Computed values

## Y₄Ni₃Ge₈ (space group Pmm2)
DFT (r2SCAN) results
interband ε2 (0.5 eV): 58
interband ε2 (0.75 eV): 30
interband ε2 (1 eV): 20
interband ε2 (1.25 eV): 17
interband ε2 (1.5 eV): 19
interband ε2 (2 eV): 19

## Na₄EuGe₂Te₆ (space group C2)
r2SCAN+rVV10 shifted to the HSE06 gap results
refractive index at long wavelengths: 2.50
electronic permittivity: 6.25
refractive index at 589 nm: 2.46
birefringence at long wavelengths: 0.254
birefringence at 589 nm: 0.099
onset of direct absorption at 1 per μm: 1.64 eV

## MgHgSe₂ (space group C2/m)
r2SCAN+rVV10 results
field gradient Vzz (Mg): 2.10 ×10²¹ V/m²
field gradient's asymmetry (Mg): 0.07
quadrupole coupling size (Mg): 10.1 MHz
highest NQR line (Mg): 3.03 MHz
field gradient Vzz (Se): 31.1 ×10²¹ V/m²
field gradient's asymmetry (Se): 0.04

## HgGa₂TeSe₃ (space group P1)
r2SCAN+rVV10 results
mean Bader basin volume (Hg): 26.7 Å³
mean Bader basin volume (Ga): 15.5 Å³
mean Bader basin volume (Te): 37.0 Å³
mean Bader basin volume (Se): 31.7 Å³

## VZn₂In (space group P4/mmm)
DFT (r2SCAN) results
formation energy: -0.02 eV per atom

## C9H5NO3 (space group Pbcn)
r2SCAN+rVV10 results
electrons per atom (filled shells, N 2p): 2.3
band centre from the valence band top (filled shells, N 2p): -6.94 eV

## Ti₆MnCu (space group I4/mmm)
DFT (r2SCAN) results
plasma frequency: 2.31 eV
rms Fermi velocity: 1.93 ×10⁵ m/s
resistivity times mean free path: 20.1 ×10⁻¹⁶ Ω m²
lowest plasma frequency: 1.90 eV
highest plasma frequency: 2.49 eV
resistivity times mean free path along best axis: 17.5 ×10⁻¹⁶ Ω m²

## C15H10ClFO2S (space group P-1)
r2SCAN+rVV10 shifted to the HSE06 gap results
refractive index at 589 nm (at 19° from a): 1.60
refractive index at 589 nm (at 25° from b): 1.96
refractive index at 589 nm (at 19° from c): 2.37

## RuTa₂O₇F (space group Cmmm)
DFT (r2SCAN) results
electron density of states mass: 9.1 m_e
effective density of conduction states at 300 K: 6.9e+20 per cm³
distance to the next conduction band of its spin: 0.54 eV
hole mass: 1.4 m_e
hole density of states mass: 4.8 m_e
effective density of valence states at 300 K: 2.6e+20 per cm³

## Fe₂AlB₂ (space group P4/mbm)
DFT (r2SCAN) results
field gradient Vzz (B): -0.31 ×10²¹ V/m²
field gradient's asymmetry (B): 0.83
quadrupole coupling size (B): 0.305 MHz
highest NQR line (B): 0.169 MHz

## Hf₂Rh₅Sb (space group Pbam)
DFT (r2SCAN) results
electrons per atom (filled shells, Sb 5p): 3.3
band centre from the Fermi level (filled shells, Sb 5p): -5.08 eV

## Al2BiP (space group I-42d)
r2SCAN+rVV10 results
electron density of states mass: 0.50 m_e
effective density of conduction states at 300 K: 8.8e+18 per cm³
distance to the next conduction band: 0.00 eV
hole mass: 0.55 m_e
hole density of states mass: 0.69 m_e
effective density of valence states at 300 K: 1.5e+19 per cm³

## Ba2Ag2In (space group P4/mbm)
DFT (r2SCAN) results
colour CIELAB (L*): 75
colour CIELAB (a*): 4
colour CIELAB (b*): 4
colour CIELAB (C*): 6

## Ba₂PdCu₃Sn₄ (space group P4̄m2)
DFT (r2SCAN) results
interband ε2 (3 eV): 9.5
interband ε2 (5 eV): 6.0

## Sr₃Al₂Sn₃ (space group Cmcm)
DFT (r2SCAN) results
mean Bader basin volume (Sr): 21.9 Å³
mean Bader basin volume (Al): 19.7 Å³
mean Bader basin volume (Sn): 44.3 Å³

## ZnP₄ (space group P4₁2₁2)
DFT (r2SCAN) results
distance to the next valence band: 0.00 eV